Simulation summary

| Compound | Symmetry | System | Theory | Remark | Surface energy [J m⁻²] |
|---|---|---|---|---|---|
| Mg6InGa5 | C2/m | (010) face, 12.9 Å film | LDA | doubtful: it includes the strain energy of another functional's geometry | 0.89 |
| Sc5Ru4Rh | P4/mmm | (110) face, 9.0 Å film | PBEsol | - | 2.06 |
| Sc2SiTe | R-3m | (10-10) face, 4.5 Å film | LDA | doubtful: it includes the strain energy of another functional's geometry | 1.15 |
| Ca4Mg5Sc | P4/mmm | (110) face, 10.7 Å film | LDA | doubtful: it includes the strain energy of another functional's geometry | 0.85 |
| HfNb4N5 | I4/m | (100) face, 7.0 Å film | HISS | doubtful: it includes the strain energy of another functional's geometry | 2.09 |
| V3CrMn | Cmcm | (001) surface, 6.1 Å film | PBEsol | - | 3.32 |
| ZnInAsSe | R3m | (11-20) face, 8.3 Å film | HISS | doubtful: it includes the strain energy of another functional's geometry | 0.48 |
| FeCo5 | P4/mmm | (110) face, 3.5 Å film | PET-OMat-S (machine-learned potential) | - | 2.53 |
| V4W | R-3m | (10-11) face, 10.6 Å film | LDA | doubtful: it includes the strain energy of another functional's geometry | 3.21 |
| LuAgTe2 | P-421m | (100) face, 13.7 Å film | SCAN+rVV10 | doubtful: it includes the strain energy of another functional's geometry | 0.58 |
| Y2ScZr3N6 | C2/m | (010) face, 4.9 Å film | r2SCAN+SOC | doubtful: it includes the strain energy of another functional's geometry | 2.66 |
| IrCoGa2 | P4/mmm | (110) face, 8.3 Å film | r2SCAN+rVV10 | - | 1.85 |
| MnFe2Ni3 | Amm2 | (110) face, 4.9 Å film | PBEsol | - | 2.70 |
| Ga3PAs2 | C2 | (100) face, 17.8 Å film | MACE-MPA-0 (machine-learned potential) | - | 0.65 |
| MnFe4 | Fmmm | (010) surface, 3.9 Å film | PBEsol | doubtful | 2.84 |
| NbPtSi | Pnma | (010) face, 3.8 Å film | HSE06 | doubtful: it includes the strain energy of another functional's geometry | 2.39 |
| Rh2Pt | Pnma | (100) face, 10.8 Å film | r2SCAN | - | 2.43 |
| Sc3ZnN | Cmcm | (110) face, 9.4 Å film | r2SCAN | - | 1.48 |
| PtPd2Au | C2/m | (11-20) face, 4.2 Å film | PBEsol | - | 1.97 |
| Ge4S2SeTe | R3m | (11-20) surface, 5.9 Å film | HSEsol | doubtful: it includes the strain energy of another functional's geometry | 0.36 |
| NaMg2AlSe4 | I-42m | (100) face, 12.6 Å film | BLYP+D3 | doubtful: it includes the strain energy of another functional's geometry | 0.91 |
| IrSbP | P21/c | (001) face, 5.8 Å film | r2SCAN | - | 1.31 |
| CaLaZn | I4mm | (110) face, 12.7 Å film | HSE06 | doubtful: it includes the strain energy of another functional's geometry | 0.67 |
| ordered MgIn0.8Al0.2 | P4/mmm | (110) face, 6.8 Å film | PET-OMAD-S (machine-learned potential) | - | 0.61 |